Simulation summary

[RPBE] cubic BaF2 (Fm-3m): highest zone-center phonon frequency with LO-TO splitting = 308 cm-1, LO(Γ) frequency = 308 cm-1; vs expt.: zone-centre LO phonon = 319 cm⁻¹ (fluorite)
[revPBE+D3] zinc blende AsB: highest zone-center phonon frequency with LO-TO splitting = 715 cm-1, LO(Γ) frequency = 715 cm-1; vs expt.: zone-centre LO phonon = 714 cm⁻¹ (zinc blende, Raman scattering)
[r²SCAN+D3] Ge: highest zone-center phonon frequency with LO-TO splitting = 301 cm-1; vs expt.: zone-centre LO phonon = 9 THz (cubic)
[r²SCAN+rVV10] delafossite CuFeO2 (R-3m) (remark: with HSE06's ε∞): highest zone-center phonon frequency with LO-TO splitting = 715 cm-1
[DFT-LDA] Mg2Si (Fm-3m): highest zone-center phonon frequency with LO-TO splitting = 348 cm-1, LO(Γ) frequency = 348 cm-1; vs expt.: zone-centre LO phonon = 350 cm⁻¹ (300 K, free-carrier Drude term subtracted, dispersive Fourier reflection spectroscopy)
[r²SCAN0] B1 ClRb: highest zone-center phonon frequency with LO-TO splitting = 174 cm-1, LO(Γ) frequency = 174 cm-1; vs expt.: zone-centre LO phonon = 173 cm⁻¹ (infrared reflectivity oscillator fit)
[DFT (PBEsol)] AlB2-type B2Mg (P6/mmm) (remark: the same as without the splitting, since it is a metal in PBEsol): highest zone-center phonon frequency with LO-TO splitting = 692 cm-1
[r²SCANh] monteponite (CdO): highest zone-center phonon frequency with LO-TO splitting = 475 cm-1, LO(Γ) frequency = 475 cm-1; vs expt.: zone-centre LO phonon = 527 cm⁻¹ (cubic)
[r²SCAN, harmonic] AlC3Ta4 (P63/mmc) (remark: the same as without the splitting, since it is a metal in r²SCAN): highest zone-center phonon frequency with LO-TO splitting = 714 cm-1
[DFT-LDA] NaNO2 (Imm2): highest zone-center phonon frequency with LO-TO splitting = 1405 cm-1
[r²SCAN+D3] LiYF4 (I41/a): highest zone-center phonon frequency with LO-TO splitting = 597 cm-1
[DFT-LDA] F6K3Y (P21/c): highest zone-center phonon frequency with LO-TO splitting = 488 cm-1
[revPBE+D3] inverse spinel Fe2NiO4 (Imma) (remark: D3 may have made this false; the same as without the splitting, since it is a metal in revPBE+D3): highest zone-center phonon frequency with LO-TO splitting = 618 cm-1
[revPBE] monoclinic Ga2S3 (Cc): highest zone-center phonon frequency with LO-TO splitting = 405 cm-1; vs expt.: Ga2S3 (γ, F-43m): zone-centre LO phonon = 10.8 THz (298 K, infrared reflectivity)
[RPBE] FeMo2O8Rb (P-3m1): highest zone-center phonon frequency with LO-TO splitting = 918 cm-1
[PBEsol, harmonic, on the crystal relaxed again in that] alpha-IrLi2O3 (C2/m) (remark: relaxed again into space group P-1): highest zone-center phonon frequency with LO-TO splitting = 685 cm-1